First-principles data

We ran PBEsol ΔSCF on r2SCAN+rVV10 geometries on a Cl atom (bonded to 2 Hf of the surface) of reacted SiMe2Cl2 (split into C2H6ClSi (on Hf and O) and Cl (on Hf)) on bare, unpassivated (-111) surface of the monoclinic polymorph of HfO2 (adsorbed at a surface density of 0.76 × 10¹⁴ per cm²) (remark: its lab check passed, but had no case like this; other products may be lower) and found that its Cl 2p3/2 core ionization energy (relative to the vacuum level of the surface with no adsorbate, calibrated using one experimental peak) is 203.63 eV.

We ran PBEsol ΔSCF on r2SCAN+rVV10 geometries on a Cl atom (bonded to 2 Zr of the surface) of the adsorbed product of the step TiCl3* → TiCl2* + Cl* (earlier: TiCl4 dissociates at its bond to Cl) on bare, unpassivated (-111) surface of the monoclinic polymorph of ZrO2 (adsorbed at a surface density of 0.75 × 10¹⁴ per cm²) (remark: its lab check passed, but had no case like this; the product may have lower forms) and found that its Cl 2p3/2 core ionization energy (relative to the vacuum level of the surface with no adsorbate, calibrated using one experimental peak) is 203.24 eV.